Computed values

When the model's 3 Ge atoms bonded to three Ge and one H in the Ge in a stack of Ge(001)–GeO2 interface is calculated with PBEsol on HSE06 geometries (remark: atoms' shifts narrowly missed their lab check; one small model of the interface), the mean initial-state ΔBE(Ge 2p) relative to the Ge interior average is -0.19 eV, the lowest initial-state contribution to the Ge 2p chemical shift from the mean peak position inside the germanium is -0.28 eV and the initial-state Ge 2p binding energy shift (maximum value, zero at the mean line inside the Ge) is -0.14 eV.